Q: What does r²SCAN give for monoclinic Zr₄Ga₂BC [P2/m, No. 10]?
A: The volume is 17.3 Å³ per atom.

Task: estimate the r2SCAN+D3(BJ) result for monoclinic Hf₂Ni₂BiSb [C2/m, No. 12].
Answer: volume 21.1 Å³ per atom